Computed values

Formula	Theory	Al–C distance in the transition state, breaking bond [Å]	ν_imag of the transition state (magnitude, slab frozen) [cm^-1]	net Bader charge of the adsorbate at the transition state [e]	ZPE correction to the forward barrier [eV]
reaction AlCpCl* → AlCl* + (Cp)* on Al/Cu-terminated θ-CuAl2(101)	rev-vdW-DF2	2.67	60	-0.28	-0.03